DFT (PBEsol) predicts that Fe2CoPt (space group P-6m2) (on the lattice of Fe2CoNi) (remark: doubtful) has a net spin moment of 1.2 μ_B/atom. r2SCAN meta-GGA gives CoNiSi₄ (space group R3̄m) an electronic DOS in a window of about ±0.4 eV centered on the Fermi energy of 0.188 states/eV per atom. AM05 predicts that Ba₂ScNbO₆ (space group P4/mmm) (remark: doubtful: it includes the strain energy of another functional's geometry) has an enthalpy of formation of -3.2 eV per atom. PET-MAD-S 1.6 (machine-learned potential) gives Nb4CP3 (space group P3m1) a bulk modulus B of 190 GPa. DFT (PBEsol) gives GaAlPAs (space group Pmm2) (-0.8% [010] uniaxial strain) a hole eff. mass (directional harmonic avg.) of 0.216 m₀, a strain-induced change in total energy of 0.546 meV/atom and a stress along the uniaxial loading direction (positive for tension) of -0.976 GPa. PBE+D3(BJ) gives SnTiS₄ (space group P3m1) (keeping the SnGeS₄ lattice) a hole eff. mass (directional harmonic avg.) of 0.785 m₀. PET-MAD-S 1.6 (machine-learned potential) gives In₄GaAlP₆ (space group Cm) (-1.5% [100] uniaxial strain) a strain-induced change in total energy of 1.149 meV/atom and a stress along the uniaxial loading direction (positive for tension) of -1.012 GPa. DFT (PBEsol) gives CrN (space group I4/mmm) ([100], [001] shear strain component = +2.4%) (remark: doubtful) an electronic DOS in a window of about ±0.4 eV centered on the Fermi energy of 0.651 states/eV per atom.